First-principles data

monoclinic K3Sb2 (110) (C2/c, #15), 6.4 Å film by GGA-PBEsol → E_surf 0.17 J/m²
rhombohedral PbPdF6 (11-20) (R-3m, #166), 3.7 Å film by GGA-PBEsol → E_surf 0.16 J/m²
Ga2Al3As5 (Cm), (010) surface, 6.0 Å film by PET-OMAD-S (machine-learned potential) → E_surf 0.75 J/m²
ZrTa2Fe3 (P4/mmm), (110) surface, 8.6 Å film by r²SCAN → E_surf 2.38 J/m²
orthorhombic BiCuSF2 (110) (Cmcm, #63), 11.0 Å film by r2SCAN+SOC (remark: doubtful: it includes the strain energy of another functional's geometry) → E_surf 0.27 J/m²
tetragonal CoRh (110) (I41/amd, #141), 5.1 Å film by GGA-PBEsol → E_surf 2.74 J/m²
ScNi8P2 (C2/m), (001) surface, 13.4 Å film by MACE-MPA-0 (machine-learned potential) → E_surf 2.08 J/m²
orthorhombic PtMoTi3 (110) (Cmcm, #63), 8.5 Å film by TM (remark: doubtful: it includes the strain energy of another functional's geometry) → E_surf 2.77 J/m²
tetragonal IrNbSr (100) (P4/nmm, #129), 6.8 Å film by MS-PBEl (remark: doubtful: it includes the strain energy of another functional's geometry) → E_surf 1.36 J/m²
cubic RhRuTi2 (110) (Fm-3m, #225), 6.5 Å film by HSE (remark: doubtful: it includes the strain energy of another functional's geometry) → E_surf 2.19 J/m²
LaC8 (P6/mmm), (10-11) surface, 6.3 Å film by DFT-LDA (remark: doubtful: it includes the strain energy of another functional's geometry) → E_surf 1.74 J/m²
Sc2ZrN3 (P-3m1), (10-10) surface, 5.5 Å film by GGA-PBEsol → E_surf 2.93 J/m²
Ba2Rh (P42/mnm), (001) surface, 11.4 Å film by r²SCAN → E_surf 0.51 J/m²
monoclinic Ca4BaTe5 (110) (C2/m, #12), 8.6 Å film by r²SCAN → E_surf 0.70 J/m²
orthorhombic AgCa2N (001) (Cmcm, #63), 4.9 Å film by r²SCAN → E_surf 0.67 J/m²
cubic ZnNi2Mn (110) (Fm-3m, #225), 8.0 Å film by HSE (remark: doubtful: it includes the strain energy of another functional's geometry) → E_surf 1.78 J/m²